First-principles data

1T-hafnium disulfide (under biaxial strain of -1.5% in the (0001) plane) was studied in LDA, where its calculated E<sub>g</sub>^dir equals 1.473 eV. Within PBE+rVV10L, Ge<sub>2</sub>Sb<sub>2</sub>Se<sub>5</sub> (space group P-3m1) (remark: doubtful: the gap is so narrow that the bands may be crossed or inverted) is found to have a calculated E<sub>g</sub>^dir of 0.049 eV. Within r²SCANh, CdPbSSe (space group Pmm2) is found to have a calculated E<sub>g</sub>^dir of 2.054 eV. Within rVV10, Mg<sub>4</sub>ZrN<sub>4</sub> (space group P-43m) is found to have a calculated E<sub>g</sub>^dir of 2.773 eV.